## Sc$_{2}$CoNiZn$_{2}$ in Pmma, orthorhombic
TPSS results
DOS within ~0.4 eV of E$_{F}$: 0.850 states/eV per atom

## Pd$_{2}$AuSn in Pmmm, orthorhombic, using the Pd$_{2}$CuSn cell parameters
DFT (PBEsol) results
DOS within ~0.4 eV of E$_{F}$: 0.466 states/eV per atom

## orthorhombic MnCoSi, uniaxial strain ε = +1% along [010]
DFT (r2SCAN) results
DOS within ~0.4 eV of E$_{F}$: 0.308 states/eV per atom
spin polarization P close to the Fermi level: -3.48 %
highest spin moment of any atom: 3.435 μB
energy relative to the unstrained structure: 0.697 meV atom⁻¹
σ (uniaxial, tension positive): 1.980 GPa
lab value: unstrained MnCoSi (TiNiSi type, Pnma): ordered moment = 3 μB (for Mn, approximate)

## ScSe$_{5}$ in Cmcm, orthorhombic
optB88-vdW results
DOS within ~0.4 eV of E$_{F}$: 0.406 states/eV per atom

## Ta4Te7S in Pm, +3% biaxial strain in the (001) plane
r2SCAN+rVV10 results
DOS within ~0.4 eV of E$_{F}$: 0.520 states/eV per atom

## TaNb$_{2}$Mo$_{2}$W$_{6}$ in Cm, monoclinic, -3% (100) biaxial strain, out-of-plane dimension fixed
r2SCAN+SOC results
DOS within ~0.4 eV of E$_{F}$: 0.399 states/eV per atom

## TiCu$_{2}$Zn in P4/mmm, tetragonal
hybrid DFT (HSE06) results
DOS within ~0.4 eV of E$_{F}$: 0.590 states/eV per atom

## Co$_{3}$AgAu$_{2}$Sb$_{6}$ in R$\bar{3}$, rhombohedral
DFT (PBEsol) results
DOS within ~0.4 eV of E$_{F}$: 0.651 states/eV per atom

## NpSi in P2$_{1}$/m, monoclinic, (100) plane strained biaxially by +3%
MS-B86bl results
DOS within ~0.4 eV of E$_{F}$: 2.179 states/eV per atom
highest spin moment of any atom: 3.770 μB

## ZrRuCoGa in P4/nmm, tetragonal
DFT (PBEsol) results
DOS within ~0.4 eV of E$_{F}$: 0.486 states/eV per atom
spin polarization P close to the Fermi level: -1.36 %
E − E(F$\bar{4}$3m ordering): -15.60 meV atom⁻¹

## Y4Ir7Si6 in Im-3m
DFT (r2SCAN) results
DOS within ~0.4 eV of E$_{F}$: 0.369 states/eV per atom
G$_{Hill}$: 108.3 GPa
Hill-averaged Young's modulus: 269.4 GPa
elastic stiffness coefficient c$_{11}$: 291.7 GPa
elastic stiffness coefficient c$_{12}$: 116.6 GPa
elastic stiffness coefficient c$_{44}$: 124.9 GPa

## Zr3PtNiAgAl3 in P-6
DFT (PBEsol) results
DOS within ~0.4 eV of E$_{F}$: 0.587 states/eV per atom

## Ta$_{2}$MoAl$_{7}$Co in Cm, monoclinic
PBEsol+SOC results
DOS within ~0.4 eV of E$_{F}$: 0.439 states/eV per atom

## CsNpAgS$_{3}$ in Cmcm, orthorhombic
LDA+SOC results
DOS within ~0.4 eV of E$_{F}$: 0.894 states/eV per atom
highest spin moment of any atom: 2.639 μB
maximum absolute local orbital moment: 3.109 μB

## UBi2 in Pnma
AM05 results
DOS within ~0.4 eV of E$_{F}$: 2.543 states/eV per atom
spin polarization P close to the Fermi level: 83.60 %
highest spin moment of any atom: 2.147 μB
lab value: UBi2 (Cu2Sb type, P4/nmm): ordered moment = 2.1 μB (for U, neutron diffraction)

## ordered SrPbSi$_{0.5}$Ge$_{0.5}$ in Imma, orthorhombic, using the Sr$_{2}$Ca$_{2}$SiGe cell parameters
DFT (PBEsol) results
DOS within ~0.4 eV of E$_{F}$: 0.615 states/eV per atom

## Sc$_{3}$Ag$_{3}$VSe$_{8}$ in R$\bar{3}$m, rhombohedral
hybrid DFT (HSE06) results
DOS within ~0.4 eV of E$_{F}$: 0.332 states/eV per atom
spin polarization P close to the Fermi level: 17.65 %
highest spin moment of any atom: 1.927 μB

## Ag$_{4}$SeF$_{2}$ in P2$_{1}$/m, monoclinic
r2SCAN+D3(BJ) results
DOS within ~0.4 eV of E$_{F}$: 0.192 states/eV per atom

## Ca$_{8}$Ni$_{3}$Pt in Pm, monoclinic, uniaxial strain ε = -2.4% along [001]
WC results
DOS within ~0.4 eV of E$_{F}$: 0.758 states/eV per atom

## CaNbO$_{2}$ in R$\bar{3}$m, rhombohedral
DFT (r2SCAN) results
DOS within ~0.4 eV of E$_{F}$: 0.278 states/eV per atom

## Mg$_{2}$Ga in P$\bar{6}$2c, hexagonal
DFT (r2SCAN) results
DOS within ~0.4 eV of E$_{F}$: 0.317 states/eV per atom

## UVC$_{2}$ in Pnma, orthorhombic, +2.25% [001] uniaxial strain, lateral dimensions fixed
rMS-RPBEl results
DOS within ~0.4 eV of E$_{F}$: 0.990 states/eV per atom

## ZrPt2Ga in P42/mmc
r2SCAN+SOC results
DOS within ~0.4 eV of E$_{F}$: 0.508 states/eV per atom

## SrPtPb in P2$_{1}$3, cubic, (001) plane strained biaxially by +3%
TASK results
DOS within ~0.4 eV of E$_{F}$: 0.411 states/eV per atom